Calculated properties

With mBJ, we obtain for ordered InSb0.25P0.75 (P-43m) an effective mass of electrons of 0.10 m_0. With WC, we obtain for TaW2N3 (P-62m) (remark: doubtful) an average DOS within approximately ±0.2 eV of the Fermi level of 0.463 states/eV per atom. With EAM (force field), we obtain for 2H-elemental silver (external pressure of 1.5 GPa) a frequency of the lowest Γ-point optical mode (negative values denote imaginary frequencies) of 80.51 cm-1. Calculations on CaMg2Bi2 (P-3m1) (external pressure of 2 GPa) with GW (G0W0@PBEsol) yield a calculated E_gap of 1.13 eV.